Calculated properties

palmierite-type Sr3P2O8, neutral strontium vacancy (6-fold site), supercell of 52 atoms | PBEsol+D3 | computed widest band gap in the vicinity of the Fermi level: 5.526 eV | computed E_LUMO − E_HOMO: 0.028 eV